DFT results

| Formula | Symmetry | System | Theory | Remark | Result |
|---|---|---|---|---|---|
| (001) Sr2Pd surface | Pnma | film thickness 19.3 Å | r2SCAN | - | density of states within about 0.4 eV of the Fermi level 0.540 states/eV per atom |
| Cs2YbCl4 | I4/mmm | - | HSE06 | doubtful | calculated band gap 2.77 eV |
| La6Pd3PtGe4 | C2 | - | PET-MAD-S 1.6 (machine-learned potential) | - | volume 25.4 Å³ per atom |
| Pd3Cu2In | Cmmm | - | SevenNet-l3i5 (machine-learned potential) | doubtful: it relaxed to a cell whose proportions differ from the given one's by over 8% | shear modulus (Hill average) 23.87 GPa; Young's modulus (Hill average) 67.54 GPa; Poisson's ratio (Hill average) 0.415; longitudinal speed of sound in a polycrystal 3.982 km/s; transverse speed of sound in a polycrystal 1.520 km/s; elastic Debye temperature 208.0 K |
| RbNaMg2Bi2 | P4mm | - | r2SCAN | - | calculated widest gap near the Fermi level 0.631 eV; calculated gap between filled and empty levels 0.631 eV |
| (0001) MgCu2Zn4 surface | R-3m | film thickness 12.4 Å | MACE-MPA-0 (machine-learned potential) | - | surface energy 0.90 J/m² |
| Sr2NbN3 | C2/c | - | LDA | doubtful: it includes the strain energy of another functional's geometry | formation energy -1.32 eV per atom |
| BaMg8Al4 | I4/mmm | neutral Ba interstitial, 52-atom cell, from the pure elements | HSE06 | doubtful: it includes the strain energy of another functional's geometry | formation energy 3.00 eV |